Computed values

When tetragonal CuAuGa4 (space group No. 123) is calculated with r2SCAN, the per-axis rms displacement of Cu atoms from equilibrium at 298 K is 0.104 Å, the per-axis rms displacement of Au atoms from equilibrium at 298 K is 0.109 Å and the per-axis rms displacement of Ga atoms from equilibrium at 298 K is 0.106 Å.